Calculated properties

DFT-r2SCAN gives CdGa$_2$SiP$_4$ (I-42m, #121) a density of 4.04 g/cm³ and a cohesive energy of 3.52 eV/atom.
DFT-r2SCAN predicts that aluminum (P6$_3$/mmc, #194) has a density of 2.81 g/cm³, an energy above competing phases of 3 meV/atom, a cohesive energy of 3.59 eV/atom and a states at Fermi level of 0.35 per eV per atom. Experimentally, Al (Fm-3m) has a cohesive energy of 3.39 eV per atom (0 K). Experimentally, Al (fcc, Fm-3m) has a density of 2.7 g/cm³.